1. C10H15NO2S (P21): r2SCAN+rVV10 shifted to the HSE06 gap refractive index extrapolated to infinite wavelength 1.73, optical dielectric constant 3.00, refractive index at a wavelength of 589 nm 1.77, optical birefringence (λ → ∞) 0.163, optical anisotropy Δn (589 nm) 0.184, Abbe's number 28
2. Y2MgHfO6 (P21/c, No. 14): r2SCAN shifted to the HSE06 gap refractive index extrapolated to infinite wavelength 1.95, optical dielectric constant 3.81, refractive index at a wavelength of 589 nm 1.98, optical birefringence (λ → ∞) 0.046, optical anisotropy Δn (589 nm) 0.049, Abbe's number 49
3. Fe2ScTiO6 (R3, No. 146): r2SCAN+U shifted to the HSE06 gap refractive index extrapolated to infinite wavelength 2.30, optical dielectric constant 5.30, refractive index at a wavelength of 589 nm 2.48, optical birefringence (λ → ∞) 0.040, optical anisotropy Δn (589 nm) 0.057, threshold energy for direct absorption of 1 per micrometer 2.55 eV
4. GaBF4 (Pnma, No. 62): r2SCAN shifted to the HSE06 gap refractive index extrapolated to infinite wavelength 1.56, optical dielectric constant 2.42, refractive index at a wavelength of 589 nm 1.58, optical birefringence (λ → ∞) 0.010, optical anisotropy Δn (589 nm) 0.012, Abbe's number 35
5. Na4HgP2 (R-3m, No. 166): r2SCAN+rVV10 shifted to the HSE06 gap refractive index extrapolated to infinite wavelength 2.44, optical dielectric constant 5.94, refractive index at a wavelength of 589 nm 2.87, optical birefringence (λ → ∞) 0.810, optical anisotropy Δn (589 nm) 1.273, threshold energy for direct absorption of 1 per micrometer 2.06 eV
6. Ba5SiO4Br6 (barium bromosilicate) (C2/c, No. 15): r2SCAN+rVV10 shifted to the HSE06 gap refractive index extrapolated to infinite wavelength 1.83, optical dielectric constant 3.34, refractive index at a wavelength of 589 nm 1.86, optical birefringence (λ → ∞) 0.014, optical anisotropy Δn (589 nm) 0.015, Abbe's number 39
7. TiF4 (titanium tetrafluoride) (Pnma, No. 62): r2SCAN+rVV10 shifted to the HSE06 gap refractive index extrapolated to infinite wavelength 1.60, optical dielectric constant 2.56, refractive index at a wavelength of 589 nm 1.62, optical birefringence (λ → ∞) 0.123, optical anisotropy Δn (589 nm) 0.131, Abbe's number 43
8. TlGeAsO6 (P312, No. 149): r2SCAN shifted to the HSE06 gap refractive index extrapolated to infinite wavelength 2.07, optical dielectric constant 4.29, refractive index at a wavelength of 589 nm 2.15, optical birefringence (λ → ∞) 0.017, optical anisotropy Δn (589 nm) 0.040, threshold energy for direct absorption of 1 per micrometer 2.73 eV
9. Ge4SeS3 (P-1): r2SCAN+rVV10 shifted to the HSE06 gap refractive index extrapolated to infinite wavelength 3.31, optical dielectric constant 10.9, refractive index at a wavelength of 589 nm 3.98, optical birefringence (λ → ∞) 0.055, optical anisotropy Δn (589 nm) 0.159, threshold energy for direct absorption of 1 per micrometer 2.06 eV
10. C2H4CuN8O2 (P-1, No. 2): r2SCAN+rVV10 shifted to the HSE06 gap refractive index extrapolated to infinite wavelength 1.72, optical dielectric constant 2.97, refractive index at a wavelength of 589 nm 1.74, optical birefringence (λ → ∞) 0.328, optical anisotropy Δn (589 nm) 0.344, Abbe's number 48
11. AsTeCl (P3m1, No. 156): r2SCAN+rVV10 shifted to the HSE06 gap refractive index extrapolated to infinite wavelength 3.41, optical dielectric constant 11.6, refractive index at a wavelength of 589 nm 4.39, optical birefringence (λ → ∞) 0.436, optical anisotropy Δn (589 nm) 0.912, threshold energy for direct absorption of 1 per micrometer 1.87 eV
12. KAl3Ge2O9 (P63/mmc, No. 194): r2SCAN shifted to the HSE06 gap refractive index extrapolated to infinite wavelength 1.64, optical dielectric constant 2.68, refractive index at a wavelength of 589 nm 1.65, optical birefringence (λ → ∞) 0.002, optical anisotropy Δn (589 nm) 0.004, Abbe's number 59